tetragonal Pt₂CuAl [I4/mmm] by HSE06 (remark: doubtful: it includes the strain energy of another functional's geometry) => energy relative to the P4/mmm structure -19.33 meV/atom